DFT results

1. solid La(hmds)(C5Me5)2, molecular crystal, space group P-3, 6 formula units per primitive cell: rev-vdW-DF2 density 1.352 g/cm3, lattice constant a 17.694 Å, lattice constant c 15.485 Å
2. CH3CH(CH2)CH3* dissociation to CH3C(CH2)CH3* + H* on the (110) face of Al-terminated D0₂₃ (ZrAl3-type) ZrAl3: RPBE//rev-vdW-DF2 activation barrier relative to the adsorbed reactant 1.18 eV